{"compound": "AlRuVTa", "space_group": "F-43m, No. 216", "method": "PET-OMat-S (machine-learned potential)", "volume [Å³/atom]": 15.2}
{"compound": "GaFe4Sc", "space_group": "F-43m, No. 216", "system": "Hf dopant on a Sc site (HfSc), 1 in 4", "method": "r2SCAN", "density of states within about 0.4 eV of the Fermi level [states/eV per atom]": 0.777, "spin polarisation near the Fermi level [%]": -33.92, "net spin moment of the cell [μB]": 34.46, "largest spin moment on one atom [μB]": 2.506}
{"compound": "ordered LaPtSi1.5Ge0.5", "space_group": "Amm2, No. 38", "method": "PET-MAD-S 1.6 (machine-learned potential)", "transverse speed of sound in a polycrystal [km/s]": 2.326, "elastic Debye temperature [K]": 284.5}
{"compound": "GaNi2V (100) surface", "space_group": "I4/mmm, No. 139", "system": "3.9 Å film", "method": "PBEsol", "mean distance to the nearest neighbour [Å]": 2.341, "distance between the film's outermost nuclei [Å]": 2.270, "shortest distance between two atoms [Å]": 2.305}